Calculated properties

Within LDA on rescaled PBEsol geometries, the step along [010] on the (100) surface of Cu [Fm-3m] (unreconstructed, one layer high, from the vicinal (501) surface with terraces 8.9 Å wide) (remark: such dipoles came out smaller than the few measured ones) is found to have a step dipole moment per period (positive if it lowers the work function) of 0.106 D. Within r2SCAN+rVV10 on rescaled PBEsol geometries, the step along [011] on the Al-terminated (100) surface of ruthenium aluminide [#221] (unreconstructed, one layer high, from the vicinal (3 -1 1) surface with terraces 6.3 Å wide, third lowest-energy edge termination in PBEsol at midway chemical potentials, whose least coordinated atom is Al with 7 neighbours, with 1 fewer Al atom per period than the crystal and its terraces would have) (remark: run without spin, though a magnetic state lies lower; such dipoles came out smaller than the few measured ones) is found to have a step dipole moment per period (positive if it lowers the work function) of -0.853 D. The surface step with line direction [1-10] on the (110) plane of nickel monoaluminide [#221] (stepped (5 5 -1) surface, terraces 14.3 Å across, non-reconstructed one-layer step, edge termination of second-lowest PBEsol formation energy with chemical potentials halfway between their limits, most undercoordinated atom Ni (7 neighbors), depleted in Al by 0.5 atoms per repeat length relative to bulk and terraces) was studied in GGA-PBEsol (remark: such dipoles came out smaller than the few measured ones), where its step dipole moment per period (positive if it lowers the work function) equals 0.127 D. The step along [1-10] on the (110) surface of WSi2 (C11b structure, unreconstructed, one layer high, from the vicinal (1 1 -1) surface with terraces 7.8 Å wide, second lowest-energy edge termination in PBEsol at midway chemical potentials, whose least coordinated atom is Si with 5 neighbours, stoichiometric) was studied in r2SCAN+rVV10 on rescaled PBEsol geometries (remark: such dipoles came out smaller than the few measured ones), where its step dipole moment per period (positive if it lowers the work function) equals -0.299 D. Within r2SCAN+rVV10 on rescaled PBEsol geometries, the surface step with line direction [0001] on the (10-10) plane of ruthenium [#194] (one-layer step derived from non-reconstructed vicinal (3-1-20), 6.7 Å terraces capped by a narrowly spaced plane pair, second most energetically favorable edge termination at the PBEsol level, its lowest-coordination site being Ru with 5 nearest neighbors) (remark: run without spin, though a magnetic state lies lower; such dipoles came out smaller than the few measured ones) is found to have a step dipole moment per period (positive if it lowers the work function) of 0.400 D. The A step (close-packed, with a square microfacet) on the (111) surface of CoSi2 (fluorite structure, unreconstructed, terrace ending in a whole Si-Co-Si layer, one layer high, from the vicinal (113) surface with terraces 5.4 Å wide, second lowest-energy edge termination in PBEsol at midway chemical potentials, whose least coordinated atom is Si with 5 neighbours, stoichiometric) was studied in r2SCAN+rVV10 on rescaled PBEsol geometries (remark: such dipoles came out smaller than the few measured ones), where its step dipole moment per period (positive if it lowers the work function) equals 0.162 D. B-steps, running along a close-packed direction with triangular microfacets, on the (111) surface of nickel disilicide (fluorite structure, unreconstructed, terrace ending in a whole Si-Ni-Si layer, one layer high, from the vicinal (331) surface with terraces 7.7 Å wide, second lowest-energy edge termination in PBEsol at midway chemical potentials, whose least coordinated atom is Ni with 4 neighbours, with 1 fewer Si atom per period than the crystal and its terraces would have) was studied in GGA-PBEsol (remark: such dipoles came out smaller than the few measured ones), where its step dipole moment per period (positive if it lowers the work function) equals -0.128 D. The step along [1-10] on the (110) surface of Mo [Im-3m] (unreconstructed, one layer high, from the vicinal (3 3 -2) surface with terraces 4.7 Å wide) was studied in GGA-PBEsol (remark: such dipoles came out smaller than the few measured ones), where its step dipole moment per period (positive if it lowers the work function) equals 0.364 D.